Calculated properties

compound & space group & system & functional & remark & result \\
\hline
copper & #225 & under (110)[1-10] shear, all other stress components relaxed & r²SCAN & - & shear modulus (at small strain) 29.1 GPa \\
ZrCu$_{2}$Zn & #225 & - & r2SCAN + Boltzmann transport with electron-phonon scattering & this method missed its lab check on Hall coefficients for a constant mean free path; the phonons aren't converged & ordinary weak-field Hall coefficient at 295 K (negative if electron-like) 1.10 ×10⁻¹⁰ m³/C; phonon-limited Hall mobility at 295 K 5.5 cm²/(V s) \\
non-crystalline In–Ga–Zn oxide with [In]:[Ga]:[Zn] = 4:2:3 & - & In atom (with a share of the trapped electrons; neighbours O at 2.10, 2.18, 2.21 and 2.37 Å; nearest metal Ga at 3.13 Å; 1.67 Å from the defect) at an O vacancy (charge 0; the missing O was bonded to 2 In, 1 Ga and 1 Zn; nearest metals In at 1.7 Å, Zn at 1.9 Å, In at 2.5 Å, Ga at 2.6 Å and Zn at 3.5 Å) & r²SCAN & a learned potential made the glass; it may ionize in a larger cell & gain of s electrons in the atom's sphere (relative to the same atom without the defect) 0.12 \\
intact Hf–O bond near the amorphous HfO$_{2}$/amorphous InGa$_{3}$Zn$_{2}$O$_{8}$ interface & - & 3.0 Å into the amorphous HfO2 from interface 1, total charge 0, reaction: Hf-O + H2O → Hf-OH + H-O & r2SCAN+rVV10 & one path at one site in one model; may include a change elsewhere in the stack; the reactants have a lower arrangement; the products have a lower arrangement; not checked against measurements & reaction energy (final less initial state) 0.30 eV \\
gas-phase dissociation SiH(OEt)⁺ → SiH⁺ + OEt & - & - & ωB97M-V//ωB97X-D3(BJ) & not checked against measurements; a structure keeps a stray imaginary mode & dissociation energy at 0 K 4.07 eV \\
CHC_ads → CH_ads + C$_{ads}$ on Mo$_{2}$N(001) (β phase, Mo/N surface termination) & - & - & harmonic transition-state theory on rev-vdW-DF2 & this method missed its lab check on barriers; the saddle has no imaginary mode on a rigid slab; a much lower path may exist & log10 of the forward rate constant in s⁻¹ (200 °C) -4.5; log10 of the forward rate constant in s⁻¹ (300 °C) -1.5; log10 of the forward rate constant in s⁻¹ (400 °C) 0.6; log10 of the backward rate constant in s⁻¹ (300 °C, per site at unit coverages) -11.8 \\
gas-phase dissociative ionization e⁻ + TiCpCl → TiCl + Cp⁺ + 2 e⁻ & - & - & CCSD(T)//ωB97X-D3(BJ) & not checked against measurements & thermochemical threshold energy at 0 K 13.28 eV \\
the reaction Ru(acac)(CO)2* → Ru(acac)(CO)* + CO* on Ru(10-11) & - & acac: acetylacetonate & harmonic transition-state theory on rev-vdW-DF2 & this method missed its lab check on barriers; only an estimate, as no saddle converged & log10 of the forward rate constant in s⁻¹ (200 °C) 12.3; log10 of the forward rate constant in s⁻¹ (300 °C) 12.4; log10 of the forward rate constant in s⁻¹ (400 °C) 12.5; log10 of the backward rate constant in s⁻¹ (300 °C, per site at unit coverages) 8.4 \\